ωB97X-D3(BJ) run on gaseous Cr(CO)4(OH2), name: aquatetracarbonylchromium finished: largest carbon–chromium–oxygen bond angle = 150 deg